tetragonal MnAg3Se4 (I-42m, tetragonal), Re(Mn), on 1 of 4 sublattice sites by r2SCAN → density of states within about 0.4 eV of the Fermi level 0.452 states/eV per atom, spin polarisation near the Fermi level 45.74 %, net spin moment of the cell 8.129 μB, largest spin moment on one atom 3.748 μB
hexagonal LaYPd4Al2 (P-6m2, hexagonal), Ga(Al), on 1 of 8 sublattice sites by OFR2 (remark: doubtful: it includes the strain energy of another functional's geometry) → substitution energy 0.2 eV
Sc3In3Al2N8 (P3m1), neutral O interstitial, 32-atom cell by DSH → calculated widest gap near the Fermi level 2.967 eV, calculated gap between filled and empty levels 2.967 eV
cubic Mo3Ni2N (P4132, cubic), neutral H(i), 24-atom host supercell, chemical potentials taken from the elemental phases by r2SCAN+SOC → formation energy 0.2 eV
orthorhombic Ca2GeS4 (Ama2, orthorhombic), Si(Ge), on 1 of 4 sublattice sites by TPSSh → calculated widest gap near the Fermi level 3.475 eV, calculated gap between filled and empty levels 3.475 eV
MnRuNiAl (F-43m), (110) surface, 8.2 Å film by r2SCAN → mean distance to the nearest neighbour 2.490 Å, distance between the film's outermost nuclei 6.349 Å, shortest distance between two atoms 2.419 Å
monoclinic Pd2Au5AgHg (Cm, monoclinic) by PBEsol → formation energy -0.1 eV per atom
tetragonal WMo (P4/nmm, tetragonal), (100) face, thickness t = 11.1 Å by N12 → work function 4.3 eV
orthorhombic TiV2Ta3Ge3 (Amm2, orthorhombic) by PBEsol → volume 15 Å³ per atom
Mg4RhAu2Ag (R-3m), (11-20) surface, 6.8 Å film by r2SCAN → work function 4.1 eV
orthorhombic Zr4Ag3AuZn8 (Imm2, orthorhombic) by r2SCAN+rVV10+SOC → density of states within about 0.4 eV of the Fermi level 0.465 states/eV per atom
rhombohedral Sn4Bi2P (R-3m, rhombohedral), (10-11) face, thickness t = 3.7 Å by PBEsol → surface energy 0.5 J/m²
TiRhCoSn (F-43m) by rVV10 (remark: not the ground state) → density of states within about 0.2 eV of the Fermi level 0.638 states/eV per atom, mean Fermi velocity 1.744 10⁵ m/s, spin polarisation near the Fermi level -11.05 %, largest spin moment on one atom 1.301 μB
monoclinic Y5SiSe5 (C2/m, monoclinic), (010) face, thickness t = 8.5 Å by PBEsol → density of states within about 0.2 eV of the Fermi level 0.325 states/eV per atom
BaPd4Bi2 (P42/mnm), neutral Pd-on-Ba antisite, 28-atom cell by r2SCAN+SOC → density of states within about 0.4 eV of the Fermi level 0.558 states/eV per atom
hexagonal SrTe (strontium telluride) (P63/mmc, hexagonal), (10-10) face, thickness t = 15.9 Å by HISS+SOC → ionization potential 5.7 eV
hexagonal CdYCu (P-62m, hexagonal) by PBEsol → formation energy -0.3 eV per atom
monoclinic K2SnBr4 (C2/m, monoclinic), (110) face, thickness t = 8.1 Å by PET-OMat-S (machine-learned potential) → surface energy 0.1 J/m²
AuSnAs (C2) by PBEsol (remark: without LO-TO splitting) → highest zone-center phonon frequency 235 cm⁻¹
hexagonal CoPt5 (P-62m, hexagonal), Al(Pt) (next to 2 Co and 10 Pt), on 1 of 30 sublattice sites by optPBE-vdW → density of states within about 0.4 eV of the Fermi level 1.374 states/eV per atom, spin polarisation near the Fermi level -32.46 %, largest spin moment on one atom 2.054 μB
hexagonal MgCuAs (P63mc, hexagonal), (10-10) face, thickness t = 17.7 Å by HSE06 (remark: doubtful: it includes the strain energy of another functional's geometry) → surface energy 1.1 J/m²
orthorhombic NbVMo2B4 (Amm2, orthorhombic) by HSE06 (remark: doubtful: it includes the strain energy of another functional's geometry) → formation energy -0.7 eV per atom
Ga2Al3PAs4 (Imm2), neutral Al-on-As antisite (site 2 of 4), 30-atom cell, from the pure elements by LDA (remark: doubtful: it includes the strain energy of another functional's geometry) → formation energy 3.2 eV
trigonal MnCoGe (P31m, trigonal), neutral V(Ge) (next to 3 Co and 6 Mn), 27-atom host supercell, chemical potentials taken from the elemental phases by PBEsol → formation energy 3.0 eV